DFT-r2SCAN predicts that La5IrIn2 [Pbam] has a reflectance at a wavelength of 450 nm of 44 %, a reflectance at a wavelength of 550 nm of 54 %, a reflectance at a wavelength of 633 nm of 55 % and a reflectance at a wavelength of 650 nm of 55 %.

DFT-r2SCAN predicts that fluorite-type lanthanum dihydride has a reflectance at a wavelength of 450 nm of 9 %, a reflectance at a wavelength of 550 nm of 42 %, a reflectance at a wavelength of 633 nm of 38 % and a reflectance at a wavelength of 650 nm of 35 %.

DFT-r2SCAN gives LaPd$_{2}$Pt [P4/mmm] a reflectance at a wavelength of 450 nm of 50 %, a reflectance at a wavelength of 550 nm of 50 %, a reflectance at a wavelength of 633 nm of 52 % and a reflectance at a wavelength of 650 nm of 52 %.

DFT-r2SCAN gives ScPtZnAl [F$\bar{4}$3m] a reflectance at a wavelength of 450 nm of 37 %, a reflectance at a wavelength of 550 nm of 47 %, a reflectance at a wavelength of 633 nm of 59 % and a reflectance at a wavelength of 650 nm of 62 %.

DFT-r2SCAN gives Ba$_{2}$Au$_{4}$Zn$_{3}$Sn [P$\bar{4}$m2] a reflectance at a wavelength of 450 nm of 68 %, a reflectance at a wavelength of 550 nm of 67 %, a reflectance at a wavelength of 633 nm of 67 % and a reflectance at a wavelength of 650 nm of 67 %.

DFT-r2SCAN predicts that SrAuZnGe$_{2}$ [I$\bar{4}$m2] has a reflectance at a wavelength of 450 nm of 54 %, a reflectance at a wavelength of 550 nm of 46 %, a reflectance at a wavelength of 633 nm of 44 % and a reflectance at a wavelength of 650 nm of 44 %.

DFT-r2SCAN gives BaRhPt$_{2}$In$_{4}$ [R$\bar{3}$m] a reflectance at a wavelength of 450 nm of 38 %, a reflectance at a wavelength of 550 nm of 50 %, a reflectance at a wavelength of 633 nm of 56 % and a reflectance at a wavelength of 650 nm of 58 %.

DFT-r2SCAN gives SrIn$_{2}$Sn$_{2}$ [I4/mmm] a reflectance at a wavelength of 450 nm of 65 %, a reflectance at a wavelength of 550 nm of 58 %, a reflectance at a wavelength of 633 nm of 57 % and a reflectance at a wavelength of 650 nm of 56 %.

DFT-r2SCAN gives Ca$_{2}$Pt$_{4}$GaAl$_{3}$ [P$\bar{4}$m2] a reflectance at a wavelength of 450 nm of 55 %, a reflectance at a wavelength of 550 nm of 63 %, a reflectance at a wavelength of 633 nm of 69 % and a reflectance at a wavelength of 650 nm of 70 %.

DFT-r2SCAN gives YPdPtAg [Pmmm] a reflectance at a wavelength of 450 nm of 54 %, a reflectance at a wavelength of 550 nm of 54 %, a reflectance at a wavelength of 633 nm of 58 % and a reflectance at a wavelength of 650 nm of 58 %.

DFT-r2SCAN predicts that LaMg$_{3}$Ir$_{2}$ [C2/m] has a reflectance at a wavelength of 450 nm of 55 %, a reflectance at a wavelength of 550 nm of 56 %, a reflectance at a wavelength of 633 nm of 59 % and a reflectance at a wavelength of 650 nm of 59 %.

DFT-r2SCAN predicts that ZrPt$_{5}$ [Cmmm] has a reflectance at a wavelength of 450 nm of 56 %, a reflectance at a wavelength of 550 nm of 58 %, a reflectance at a wavelength of 633 nm of 57 % and a reflectance at a wavelength of 650 nm of 57 %.

DFT-r2SCAN gives Ti$_{2}$FeNi [Fm$\bar{3}$m] a reflectance at a wavelength of 450 nm of 50 %, a reflectance at a wavelength of 550 nm of 51 %, a reflectance at a wavelength of 633 nm of 53 % and a reflectance at a wavelength of 650 nm of 53 %.

DFT-r2SCAN predicts that Ag$_{6}$InO$_{8}$Cl [Fm$\bar{3}$m] has a reflectance at a wavelength of 450 nm of 41 %, a reflectance at a wavelength of 550 nm of 35 %, a reflectance at a wavelength of 633 nm of 23 % and a reflectance at a wavelength of 650 nm of 20 %.

DFT-r2SCAN predicts that Y4Cu2AuZn [R-3m] has a reflectance at a wavelength of 450 nm of 35 %, a reflectance at a wavelength of 550 nm of 41 %, a reflectance at a wavelength of 633 nm of 45 % and a reflectance at a wavelength of 650 nm of 47 %.

r2SCAN+rVV10 gives TaWTe$_{4}$ [Pmn2$_{1}$] a reflectance at a wavelength of 450 nm of 37 %, a reflectance at a wavelength of 550 nm of 34 %, a reflectance at a wavelength of 633 nm of 37 % and a reflectance at a wavelength of 650 nm of 37 %.